Calculated properties

Sr8Ag2P in C2/m by r2SCAN+rVV10 → ρλ along the worst axis 86.7 ×10⁻¹⁶ Ω m², transport spin polarisation -26 %
LuRu4B4 in I4_1/acd by DFT (r2SCAN) → ρλ along the worst axis 23.9 ×10⁻¹⁶ Ω m²
Mg3NiIn in C2/m by DFT (r2SCAN) → ρλ along the worst axis 20.4 ×10⁻¹⁶ Ω m²
CaScPt in Pnma by DFT (r2SCAN) → ρλ along the worst axis 29.6 ×10⁻¹⁶ Ω m²
La6YGa2 in C2/m by DFT (r2SCAN) → ρλ along the worst axis 53.4 ×10⁻¹⁶ Ω m²
Sn4AsTeSe2 in P2/m by r2SCAN+rVV10 → ρλ along the worst axis 27.1 ×10⁻¹⁶ Ω m²
CaAl3 in R-3m by DFT (r2SCAN) → ρλ along the worst axis 16.8 ×10⁻¹⁶ Ω m²
CaMg3Ni in Cmmm by DFT (r2SCAN) → ρλ along the worst axis 15.9 ×10⁻¹⁶ Ω m²